Simulation summary

formula  symmetry  system  functional  surface energy [J/m²]
intermetallic Sc₂WAl₃  R3̄m  (011̄2)-oriented surface  DFT (r2SCAN)  1.95